Calculated properties

We ran evGW0 from r2SCAN on K3P (P63/mmc) and found that its minimum direct band gap (evGW0) is 1.30 eV.